Computed values

Compound; Symmetry; Case; Method; Remark; Result
gaseous Ru(CO)3(NCMe)⁻; -; doublet, rearranged, anion of: (acetonitrile)tricarbonylruthenium; ωB97X-D3(BJ); -; zero-point energy 1.933 eV
unsupported ultrathin film of rutile-phase TiO2 (P42/mnm) consisting of 4 cation planes parallel to (110); -; p(2×1), 1 × (3 O → 2 N) per face per 38 Å² cell; one-shot HSE06 on r2SCAN+rVV10 orbitals and geometries; "not checked against measurements; the k-mesh can miss a band edge"; ionisation energy (mean of both faces) 7.19 eV
ordered Sc0.125Al0.875N; #8; Ir dopant on a Sc site, ordered alloy; DD-RSH-CAM; -; "distance from the Ir atom to its nearest neighbour, N (charge 0) 2.03 Å; displacement of the Ir atom from the lattice site (charge 0) 0.07 Å; distance from the Ir atom to its nearest neighbour, N (charge -1) 2.12 Å; displacement of the Ir atom from the lattice site (charge -1) 0.17 Å; distance from the Ir atom to its nearest neighbour, N (charge -2) 2.02 Å; displacement of the Ir atom from the lattice site (charge -2) 0.54 Å"
bare RuAl(110); -; ordered monolayer of the phosphonic acid C11H25O3P (R-PO(OH)2 → RPO3H* + ½ H2, R = undecyl), 3.19 molecules per nm², 2 per cell; r2SCAN+rVV10 on rev-vdW-DF2 geometries; "this kind of calculation missed its lab check; r2SCAN+rVV10's magnetism here may be an artefact; such changes were mostly too negative"; change in work function on coating -1.53 eV
β-gallium sesquioxide; #12; Mg dopant on a Ga site adjacent to a S dopant on an O site, most stable configuration of each charge state; HSE06; "the pair may not be bound; not checked against measurements"; "transition level above the valence band top at a hydrostatic volume change of -1.5% (+1/-1) 2.068 eV; transition level above the valence band top at a hydrostatic volume change of +1.5% (+1/-1) 2.045 eV; transition level above the valence band top at -2% biaxial strain in the (001) plane (+1/-1) 2.060 eV; transition level above the valence band top at +2% biaxial strain in the (001) plane (+1/-1) 1.948 eV; transition level above the valence band top at -1% strain under uniaxial stress along [100] (+1/-1) 2.067 eV; transition level above the valence band top at +1% strain under uniaxial stress along [100] (+1/-1) 2.039 eV"
initially bare Ru(10-10), after adsorbing 13.1 I per nm²; -; removal of one surface atom as RuI4(g), 0.92 nm² cell; rev-vdW-DF2//r2SCAN+rVV10; "not checked against measurements; a rebuilt layer, which a real surface needn't reach; an upper bound; its electronic state is in doubt; r2SCAN+rVV10's magnetism here may be an artefact"; removal energy (at the easiest site found, with any ligands taken from the surface) 0.89 eV
intermetallic Mo3Al; #223; Ge diffusion by exchange with a vacancy, starting from Ge_Mo + V_Mo, lowest-energy pair with Ge moved to the Al site; r2SCAN; "not checked against measurements; an upper bound; activation energies built on it missed their lab check"; "migration barrier (in all three dimensions) 3.18 eV; top of the highest hop in which the guest moves (above the lowest guest-vacancy pair) 2.04 eV"
monoclinic HfO2; P21/c; interstitial Ni, net spin 1 μB at charge -1 and 0 μB at charge -2; r2SCAN; one charge is never the lowest (negative U); "mass-weighted displacement ΔQ between the charge states (-1/-2) 6.49 amu^½ Å; largest displacement of an atom between the charge states (-1/-2) 0.74 Å"
cobalt disilicide; #225; self-supporting film (orientation (100), thickness 1.24 nm), 9 atomic layers, Si-terminated on both sides, ordered O adlayer of 7.1 atoms/nm² on the top surface; PBEsol on rescaled r2SCAN geometries; not checked against measurements; adsorption energy per O atom (against ½ O2, negative if bound, without zero-point energy) -3.28 eV
step SiH4* + F* -> SiH3* + HF* on Si-terminated tetragonal WSi2(112) at 16.9 F per nm² precoverage; -; lateral cell area: 1.24 nm²; r2SCAN+rVV10//rev-vdW-DF2; "the same calculation in rev-vdW-DF2 missed its lab check on clean surfaces' barriers; the layer has a lower arrangement that the search missed; the surface itself rearranges; the layer rearranges into a higher form than its reference, and a lower one may exist; may include a further rebuilding of the surface"; energy of the transition state less that on the clean surface, both relative to the gas 1.32 eV
InSb (F-43m) with Tl on 3.12% of the In sites (4.5×10²⁰ cm⁻³); -; periodic array of neutral dopants, at the undoped r2SCAN+rVV10 lattice, no spin-orbit coupling; HSE06 on r2SCAN geometries; not checked against measurements; dopant scattering potential for electrons (rms matrix element times cell volume, between states 0.83 Å⁻¹ apart and 0.74 eV from the band edge) 67 eV Å³
amorphous HfF4; -; ligand transfer F* + SiCl(CH3)3 → Cl* + SiF(CH3)3, which hands Cl to a top Hf atom (originally bonded to 6 F), 1.39 nm² cell; r2SCAN+rVV10; "not checked against measurements; one site of one small amorphous model"; "adsorption energy before reaction (negative if bound) -0.85 eV; reaction energy (from the separated reactants to the separated products) -0.21 eV; reaction energy (from the separated reactants to the adsorbed products, before desorption) -1.20 eV; desorption energy of the gaseous product 0.99 eV"
β-Si3N4(0001) (NH2: 6.0/nm², NH: 6.0/nm²); -; "reaction Ta-N-H* + TiCl4 → Ta-N-TiCl3* + HCl (next cycle's ligand exchange; following N-H* + TaCl5 → N-TaCl4* + HCl and then N-TaCl4* + NH3 → N-TaCl3(NH2)* + HCl and then N-TaCl3(NH2)* + NH3 → N-TaCl2(NH2)2* + HCl and then N-TaCl2(NH2)2* + NH3 → N-TaCl(NH2)3* + HCl and then N-TaCl(NH2)3* + NH3 → N-Ta(NH2)4* + HCl; the grafted Ta is bonded to one NH of the surface), lateral cell size 1.50 nm²"; r2SCAN+rVV10; -; change in the cell's outward dipole (after the step, with any gaseous product gone, from the surface before the step) -0.61 e Å
CH3CH2SH(ads) on the clean (110) face of InAs; -; not dissociated, surface concentration 0.64E14 cm-2; HSE06-D3//r2SCAN+rVV10; the same calculation in r2SCAN+rVV10 missed its lab check; adsorption energy (negative if bound) -1.09 eV
polar Pca2₁ phase of HfO2 with 3.12 cat.% Y and 3.12 cat.% V; -; cell and ions relaxed to zero stress, single Hf30YVO64 SQS cell; r2SCAN; not checked against measurements; "lattice constant a 5.274 Å; lattice constant b 5.032 Å; lattice constant c 5.065 Å"
a 6-layer stack of BN in Ab Bc Ca Ab Ca Ab stacking; -; sites lettered from the bottom, anions in capitals; rev-vdW-DF2; not checked against measurements; "lattice constant (fixed at the lone layer's) 2.509 Å; electrostatic potential step (vacuum above minus below) 416.7 mV; out-of-plane 2D polarization (positive upward) 3.69 pC/m"